First-principles data

Compound, Case, Method, C 2p share of the extra electron's orbital in the fragmented anion [%], O 2p share of the extra electron's orbital in the fragmented anion [%], Share of the extra electron's orbital in the fragmented anion that lies outside the free atoms' occupied shells [%], Root-mean-square radius of the extra electron's orbital in the fragmented anion [Å]
gaseous Pt(CO)3(NMe3), name: tricarbonyl(trimethylamine)platinum, ωB97M-V//ωB97X-D3(BJ), 62, 23, 14, 2.4